According to derived from HSE06, and from the study of self-trapping (r2SCAN+rVV10, with the carrier's self-interaction removed), GeNa2S3 (space group P21/c) has a calculated band gap E_g less the depth of the STH state of 2.89 eV.
At the derived from HSE06, and from the study of self-trapping (r2SCAN, with the carrier's self-interaction removed) level, C16CuLi31N32 (space group I-42m) shows a calculated band gap E_g less the depth of the STH state of 2.90 eV.
At the derived from HSE06, and from the study of self-trapping (r2SCAN+rVV10, with the carrier's self-interaction removed) level, AlF31Mg3OZn12 (space group Cm) shows a calculated band gap E_g less the depth of the STH state of 1.82 eV.
According to derived from HSE06, and from the study of self-trapping (r2SCAN+rVV10, with the carrier's self-interaction removed), vanadia (space group C2/m) has a calculated band gap E_g less the depth of the STH state of 2.10 eV.
According to derived from HSE06, and from the study of self-trapping (r2SCAN, with the carrier's self-interaction removed), Na2Te2O7 (space group Imma) has a calculated band gap E_g less the depth of the STH state of 0.78 eV.
According to derived from HSE06, and from the study of self-trapping (r2SCAN, with the carrier's self-interaction removed), B2CsNbO6 (space group Pmn21) has a calculated band gap E_g less the depth of the STH state of 2.30 eV.
According to derived from HSE06, and from the study of self-trapping (r2SCAN, with the carrier's self-interaction removed), Br4GeRb2 (space group Pnma) has a calculated band gap E_g less the depth of the STH state of 1.89 eV.
At the derived from HSE06, and from the study of self-trapping (r2SCAN+rVV10, with the carrier's self-interaction removed) level, LiMgVO4 (space group Cmcm) shows a calculated band gap E_g less the depth of the STH state of 3.43 eV.
According to derived from HSE06, and from the study of self-trapping (r2SCAN+rVV10, with the carrier's self-interaction removed), O3RbSb (space group P6322) has a calculated band gap E_g less the depth of the STH state of 1.79 eV.
According to derived from HSE06, and from the study of self-trapping (r2SCAN+rVV10, with the carrier's self-interaction removed), Na2MgI2Br2 (space group Cmmm) has a calculated band gap E_g less the depth of the STH state of 3.25 eV.
According to derived from HSE06, and from the study of self-trapping (r2SCAN, with the carrier's self-interaction removed), RbLiCeO3 (space group Cmcm) has a calculated band gap E_g less the depth of the STH state of 3.06 eV.
At the derived from HSE06, and from the study of self-trapping (r2SCAN+rVV10, with the carrier's self-interaction removed) level, aluminum dichloride (space group Pnna) shows a calculated band gap E_g less the depth of the STH state of 1.05 eV.